Calculated properties

Nb2RuTa2 [I4/mmm, tetragonal] by GGA-PBEsol → bulk resistivity at room temperature 10.8 μΩ cm
FeGa5Hf [P4/mmm, tetragonal], -3.6% uniaxial strain along [100], other dimensions held by HSE → DOS within ~0.2 eV of E_F 0.241 states/eV per atom, E_strained − E_unstrained 16.31 meV per atom, uniaxial tensile stress (negative in compression) -9.603 GPa